Simulation summary

Calculations on *MoCl₅ → *MoCl₄ + *Cl on Mo(110) predosed with hydrogen to 10.7 atoms nm⁻² (in-plane cell area 1.12 nm²) with r²SCAN+rVV10//rev-vdW-DF2 (remark: the same calculation in rev-vdW-DF2 missed its lab check on clean surfaces' barriers; the saddle has no imaginary mode on a rigid slab; the layer rearranges into a higher form than its reference, and a lower one may exist; the clean surface's value is doubtful) yield a difference in gas-referenced transition-state energy between the covered and clean surfaces (covered − clean) of 1.68 eV.

With r²SCAN+rVV10//rev-vdW-DF2, we obtain for the reaction Ru(chd)(CO)3* → Ru(CO)3* + chd* on Ru(0001) precovered with 7.5 H per nm² (1.59 nm² cell, chd: 1,3-cyclohexadiene) (remark: the same calculation in rev-vdW-DF2 missed its lab check on clean surfaces' barriers; DFT didn't follow the whole path; the clean surface's value is doubtful) a difference in gas-referenced transition-state energy between the covered and clean surfaces (covered − clean) of 0.58 eV.